Simulation summary

[r2SCAN+rVV10] melt-quenched amorphous Ge36S50Se14 (remark: a learned potential made the glass): harmonic heat capacity (100 K) = 0.254 J/(g K), harmonic heat capacity (150 K) = 0.330 J/(g K), harmonic heat capacity (200 K) = 0.375 J/(g K), harmonic heat capacity (250 K) = 0.403 J/(g K), harmonic heat capacity (300 K) = 0.421 J/(g K), harmonic heat capacity (400 K) = 0.440 J/(g K)
[r2SCAN+rVV10] amorphous Ta66Nb23Ti11 oxide (remark: a learned potential made the glass): density = 6.545 g/cm³, Young's modulus = 98.108 GPa, mean coordination of the cations = 5.686, mean bond length = 1.956 Å, formation energy = -3.016 eV/atom
[r2SCAN+rVV10] amorphous Zn53Al24In23 oxide (remark: a learned potential made the glass): electronic dielectric constant = 3.84, static dielectric constant = 13.2
[HSE06 hybrid DFT] amorphous Sc2O3, interstitial N, mean over sites (remark: this method failed its lab check; a learned potential made the glass): effective correlation energy U (charge 0) = 0.14 eV, effective correlation energy U (charge -1) = 0.68 eV, effective correlation energy U (charge -2) = -0.68 eV
[r2SCAN+rVV10] melt-quenched amorphous Ge22Sb10Se39Te29 (remark: a learned potential made the glass): harmonic heat capacity (500 K) = 0.256 J/(g K), harmonic heat capacity (600 K) = 0.257 J/(g K)
[r2SCAN+rVV10] melt-quenched amorphous Ge50As14Te26Se10 (remark: a learned potential made the glass): harmonic heat capacity (500 K) = 0.279 J/(g K), harmonic heat capacity (600 K) = 0.281 J/(g K)
[r2SCAN meta-GGA] melt-quenched amorphous Te33.33O66.67, C atom occupying an O site, mean across sites (remark: the same calculation in HSE06 failed its lab check; a learned potential made the glass): transition level above valence band (+2/+1) = 1.99 eV, transition level above valence band (+1/0) = 1.12 eV, transition level above valence band (0/-1) = 2.22 eV, transition level above valence band (-1/-2) = 1.63 eV, transition level above valence band (+2/0) = 1.53 eV, transition level above valence band (0/-2) = 1.95 eV
[r2SCAN meta-GGA] a-Fe49Co20Al16B15 (remark: a learned potential made the glass): harmonic heat capacity (100 K) = 0.243 J/(g K), harmonic heat capacity (150 K) = 0.351 J/(g K), harmonic heat capacity (200 K) = 0.415 J/(g K), harmonic heat capacity (250 K) = 0.456 J/(g K), harmonic heat capacity (300 K) = 0.481 J/(g K), harmonic heat capacity (400 K) = 0.511 J/(g K)
[HSE06 hybrid DFT] melt-quenched amorphous Sr20Ti20O60, electrons trapped by the film itself, mean across sites (remark: this method failed its lab check; a learned potential made the glass): effective correlation energy U (charge -1) = 1.06 eV
[r2SCAN meta-GGA] melt-quenched amorphous 56.5HfO2–30.5ZrO2–7.3Al2O3–5.6Nb2O5 (mol%) (remark: a learned potential made the glass): static dielectric constant = 17.925
[r2SCAN meta-GGA] amorphous Si2N2O, Mn on Si's site, mean over sites (remark: the same calculation in HSE06 failed its lab check in oxides; a learned potential made the glass): transition level above valence band (+1/0) = 0.10 eV, transition level above valence band (0/-1) = 1.36 eV, transition level above valence band (-1/-2) = 2.92 eV
[r2SCAN+rVV10] melt-quenched amorphous 57.6ZnO–13.5Ga2O3–24.7SnO2–4.1In2O3 (mol%) (remark: a learned potential made the glass): density = 5.929 g/cm³, Young's modulus = 100.062 GPa, mean coordination of the cations = 4.768, mean bond length = 2.003 Å, formation energy = -1.735 eV/atom